Calculated properties

zincblende SiGe, oxygen interstitial defect adjacent to a vacant silicon site, ordered-alloy cell, N↑ − N↓ equivalent to 0 μB with defect charge 0 and 1 μB with defect charge -1 | HISS (remark: the same atoms are lower as another defect; such values missed their lab check) | ΔE$_{rel}$ at q = 0, initial geometry q = -1 0.14 eV | S$_{HR}$ in charge state 0, from the geometry of charge state -1 10 | effective phonon energy ħΩ in charge state 0, along the 0/-1 configuration coordinate 14 meV | ΔE$_{rel}$ at q = -1, initial geometry q = 0 0.15 eV | S$_{HR}$ in charge state -1, from the geometry of charge state 0 10 | effective phonon energy ħΩ in charge state -1, along the 0/-1 configuration coordinate 14 meV
silicon-I, tellurium at a substitutional site adjacent to indium at a substitutional site, charge 0, spin 1/2, about C3v symmetry, nucleus: Te with 3 Si at 2.60 to 2.61 Å and 1 In at 2.85 Å, part of the defect, 2.6 Å from the atom with the most spin | r2SCAN on HSE06 geometries (remark: the cell is far too small for this state) | N↑ − N↓ in the atom's Voronoi cell 0.020 electrons
the first transition state in the aqueous cleavage of the Ge-Ge bond of Ge(OGeH3)3-GeH3 (a cluster model of germanium under its native oxide) by F⁻, 3 further explicit waters, etchant at 1 mol/L, associative path; at this point: Ge-F forms | B3LYP-D4/C-PCM | distance between the central Ge and the leaving Ge 2.421 Å | magnitude of the imaginary frequency ν‡ 46 cm⁻¹ | length of the forming Ge–F bond 2.460 Å | attack angle relative to the bond to the leaving group 74 deg
initially bare Mo(100), then modified (added Cl: 1.3 per nm²), recoil ejection of MoCl from the surface, kick along the outward normal to the group MoCl as a whole with ligands that it shared with its neighbours, which has 9 Mo-Mo and 1 Cl-Mo bonds to the surface and whose Mo lies 2.11 Å below the highest atom, 0.79 nm² cell at 0 K, one trajectory after a recoil of 8.232 eV | r2SCAN molecular dynamics | net spin moment inside the atomic spheres of the MoCl at 15.9 fs 0.00 Bohr magnetons | net spin moment inside the atomic spheres of the MoCl at 33.59 fs 2.67 Bohr magnetons | net spin moment inside the atomic spheres of the MoCl at 53.54 fs 3.22 Bohr magnetons | net spin moment inside the atomic spheres of the MoCl at 76.5 fs 3.54 Bohr magnetons | net spin moment inside the atomic spheres of the MoCl at 101.5 fs 3.81 Bohr magnetons | net spin moment inside the atomic spheres of the MoCl at 131 fs 3.94 Bohr magnetons
2H-aluminum nitride, osmium substituting for aluminum, spin magnetic moments of 1 and 2 μB in charge states 0 and -1, respectively | r²SCAN (remark: such energies were too low in their lab check) | vertical optical emission energy, conduction band to defect, charge 0 before capture 0.89 eV | E$_{abs}$ for electron photoemission to the conduction band from q = -1 (vertical) 2.21 eV | vertical photoluminescence energy for hole capture at charge -1 2.70 eV | E$_{abs}$ for hole photoemission to the valence band from q = 0 (vertical) 4.01 eV
Ta (tantalum) (Im$\bar{3}$m, #229), osmium impurity atoms dissolved | PBEsol on r2SCAN geometries (remark: the same calculation in r2SCAN missed its lab check on differences between solutes) | equilibrium activation energy for diffusion by the vacancy mechanism, relative to its most stable site 5.20 eV
Nb$_4$N$_3$ (I4/mmm, #139), cadmium interstitial defect | r²SCAN (remark: not checked against measurements) | heat of solution of Cd from bulk cadmium 7.24 eV
aqueous-phase oxidation of Ge(SiH$_3$)$_2$(OH)-SiH$_3$ at its Ge-Si bond by a peracetic acid/HF mixture (SiGe cluster model), one-step oxidation by 1 molar preassociated etchant with 3 added explicit waters | PBE0-D3(BJ)/SMD//B3LYP-D4 (remark: this method missed its lab check; ωB97M-V's barriers for Ge and SiGe are far above those from measured etch rates) | ΔG‡ at 25 °C (maximum rise in G from the reactants or any prior on- or off-path minimum) 63.8 kJ/mol | lg(k/s⁻¹) per bond from Eyring theory at 25 °C and c(preassociated etchant) = 1 mol/L 1.6
H/InN(0001), with the reaction site excluded from the H coverage, reaction H2O(g) + C2H5* → OH* + C2H6(g) (exchange with a surface group; the molecule's H atom bonds to the surface group's C atom, and the rest of the molecule stays on the surface) at a surface In atom, θ(H) = 3/4, H adsorbed on a neighbouring In atom, in-plane cell area 1.30 nm² | HSE06-D3(BJ)//r2SCAN+rVV10 (remark: not checked against measurements) | adsorption energy before reaction (negative if bound) -1.11 eV | energy of the separated products relative to the separated reactants -0.68 eV | reaction energy ΔE, separated reactants → adsorbed products (before desorption) -1.03 eV | desorption energy E$_{des}$ (gaseous product) 0.35 eV
Ru (ruthenium) (P6$_3$/mmc, #194), random substitution of ruthenium by rhenium, 6.2 defects per 100 lattice sites | GGA-PBEsol | root-mean-square displacement of atoms from their ideal lattice positions 0.01 Å | maximum principal strain of any cell against the equal-volume ideal crystal, uncertainty up to 2 percentage points 0.1 %
Pd on Ru's site in amorphous Ru37Ta37N26, mean over sites | r²SCAN (remark: a learned potential made the glass) | Bader partial charge of palladium -0.65 e | volume assigned to palladium by Bader partitioning of the charge density 17.0 Å3 | μ(Pd) 0 Bohr magnetons | NN distance around Pd 2.53 Å
hexagonal gallium nitride, lithium substituting for gallium adjacent to boron substituting for gallium, charge -1, spin 1/2, about C1 symmetry, nucleus: Ga with 4 N at 1.92 to 2.02 Å, 2.02 Å from the atom with the most spin | DD-PBE0 on HSE06 geometries | C$_Q$(⁶⁹Ga) 19.7 MHz | N↑ − N↓ in the atom's Voronoi cell -0.005 electrons